First-principles data

Task: estimate the PBEsol+DMFT result for a neutral Ni monovacancy (site 2 of 5) in MnNi₁₄Sn [P4/mmm, tetragonal] (cell size N_atoms = 32).
Answer: largest paramagnetic-state d-shell local moment at long times 3.565 μ_B and max. d-shell μ_inst 3.720 μ_B

Task: estimate the PBEsol+DMFT result for FeVO4 [I-4m2].
Answer: largest paramagnetic-state d-shell local moment at long times 4.553 μ_B and max. d-shell μ_inst 4.598 μ_B

Task: estimate the PBEsol+DMFT result for CrOZr₃ [Cmcm, orthorhombic].
Answer: largest paramagnetic-state d-shell local moment at long times 0.673 μ_B, max. d-shell μ_inst 2.178 μ_B and quasiparticle mass enhancement 1/Z 1.253

Q: What does PBEsol+DMFT give for the CoCu₂Pt (1 1 0) surface [P4mm, tetragonal] (3.8 Å thick film)?
A: The largest paramagnetic-state d-shell local moment at long times is 1.702 μ_B and the max. d-shell μ_inst is 1.903 μ_B.

Q: What does PBEsol+DMFT give for neutral antisite Co on the Au sublattice in AuCo₄Zr [F4̄3m, cubic] (cell size N_atoms = 24)?
A: The largest paramagnetic-state d-shell local moment at long times is 1.656 μ_B and the max. d-shell μ_inst is 1.888 μ_B.

Task: estimate the PBEsol+DMFT result for Mo substituting for W in WRh3 [P63/mmc] (1 in 6).
Answer: largest paramagnetic-state d-shell local moment at long times 0.087 μ_B and max. d-shell μ_inst 1.796 μ_B

Q: What does PBEsol+DMFT give for MnRh₂Sc [P4/mmm, tetragonal]?
A: The largest paramagnetic-state d-shell local moment at long times is 3.942 μ_B and the max. d-shell μ_inst is 4.048 μ_B.

Q: What does PBEsol+DMFT give for Al₂Co₃Ga₂Ir [Pmmm, orthorhombic]?
A: The largest paramagnetic-state d-shell local moment at long times is 0.236 μ_B, the max. d-shell μ_inst is 1.359 μ_B and the quasiparticle mass enhancement 1/Z is 1.452.